DFT results

crystal  space group  case  theory  spin population summed over all C atoms [electrons]  spin population summed over all Cr atoms [electrons]  spin population summed over all Si atoms [electrons]
4H-SiC  P63mc  Cr on Si's site, 4H polytype, charge 0, spin 1, on the quasi-cubic site of Si, about C3v symmetry  HSE06  -0.31  2.21  0.10